Relaxed structures from a DFT study of a free-standing (001) film of 6 cation layers cut from antipolar orthorhombic (Pbca) Hf0.5Zr0.5O2; indexed on a 10.0 × 5.2 × 5.1 Å cell, Hf and Zr in alternate planes, at -1.5% biaxial strain, bare

They can include metastable forms, forms that only their symmetry keeps from distorting, and reference structures, such as a clean host or a free molecule. Many lattices were held, and may come from another functional. Learned potentials proposed many of the starting structures, and made any amorphous part.

A film (12 Hf, 48 O and 12 Zr atoms), relaxed in r2SCAN+rVV10:
72
Lattice="5.1594 0 0 0 9.8735 0 0 0 29.5" pbc="T T F"
O 1.46 4.034 6.994
O 4.21 6.172 7.002
O 4.391 9.013 7.054
O 4.143 2.045 7.224
Zr 3.325 7.599 7.962
Zr 2.674 2.947 8.105
Hf 0.312 5.148 8.084
Hf 4.854 0.552 8.336
O 1.538 1.404 8.673
O 1.689 6.483 8.66
O 3.924 4.238 9.204
O 3.581 9.11 9.453
O 0.959 9.142 9.63
O 1.335 4.072 9.696
O 4.093 6.702 9.729
O 3.857 1.764 9.893
Hf 2.499 5.547 10.494
Hf 2.318 0.473 10.552
Zr 4.961 3.247 10.908
Zr 4.938 8.2 10.941
O 1.183 6.722 11.425
O 1.111 1.794 11.472
O 3.862 4.771 11.857
O 3.823 9.713 11.969
O 1.287 9.275 12.243
O 1.299 4.344 12.272
O 4.096 2.412 12.681
O 4.055 7.277 12.654
Hf 0.2 0.891 13.222
Hf 0.231 5.816 13.213
Zr 2.772 3.644 13.583
Zr 2.789 8.58 13.593
O 1.497 2.134 14.144
O 1.5 7.066 14.122
O 3.893 5.152 14.545
O 3.891 0.226 14.589
O 1.267 4.726 14.922
O 1.267 9.651 14.875
O 3.634 2.792 15.39
O 3.632 7.726 15.373
Hf 2.372 1.261 15.887
Hf 2.384 6.199 15.896
Zr 4.943 4.025 16.269
Zr 4.972 8.953 16.262
O 1.095 7.44 16.823
O 1.146 2.576 16.851
O 3.889 0.606 17.224
O 3.87 5.527 17.209
O 1.352 0.159 17.492
O 1.318 5.107 17.598
O 4.028 3.136 18.087
O 4.092 8.071 18.051
Hf 0.232 1.634 18.53
Hf 0.213 6.592 18.573
Zr 2.846 9.383 18.942
Zr 2.682 4.317 18.964
O 1.302 8.055 19.591
O 1.095 3.124 19.71
O 3.822 5.83 19.799
O 4.183 0.745 19.858
O 1.539 0.744 20.009
O 1.225 5.601 20.247
O 3.466 3.382 20.868
O 3.548 8.506 20.885
Zr 0.292 9.297 21.214
Hf 2.447 6.91 21.313
Hf 1.841 2.268 21.44
Zr 4.824 4.757 21.484
O 0.934 7.704 22.235
O 0.882 0.817 22.443
O 0.938 3.651 22.459
O 3.587 5.842 22.506
